Simulation summary

MACE-MPA-0 (machine-learned potential) predicts that Mg2PCl in R3m, No. 160 has a bulk modulus B of 31 GPa. DFT-LDA gives K3NbO8 in I-42m, No. 121 (remark: doubtful: it includes the strain energy of another functional's geometry) a ΔEf of -1.71 eV/atom. DFT (PBE) gives PbZnSeTe in R3m an electron effective mass of 0.45 m_e. DFT (PBE) predicts that ordered Rb0.5K0.5Cl in P4/mmm, No. 123 (uniaxial strain ε = -1.6% along [001]) has a lattice parameter along the a axis of 3.924 Å, a cell parameter along the c axis of 15.44 Å, a mass density of 2.730 g/cm3, a nearest-neighbor distance averaged over all atoms of 3.370 Å, a smallest first-neighbour distance of potassium of 3.345 Å and a maximum distance from K to its first-shell neighbors of 3.353 Å. In the lab, unstrained Rb0.5K0.5Cl (alloy, rock salt, Fm-3m) shows a density of 2.434 g/cm³ (300 K, X-ray density). HSE06@PBE gives ordered ZnS0.75Se0.25 in P3m1, No. 156 (uniaxial strain ε = -1% along [0001]) a calculated band-gap energy of 3.00 eV. DFT (PBEsol) gives MnOTe in Imm2, No. 44 (+1% isotropic strain within the (001) plane) a volume of 19.1 Å³ per atom. DFT-LDA predicts that LaB2 in I4/mmm, No. 139 has a DOS within ~0.2 eV of EF of 0.515 states/eV per atom and an average Fermi velocity of 5.675 10⁵ m/s. PW91 gives TiNbAlC in P-6m2, No. 187 (+1% isotropic strain within the (0001) plane) a DOS within ~0.2 eV of EF of 0.363 states/eV per atom.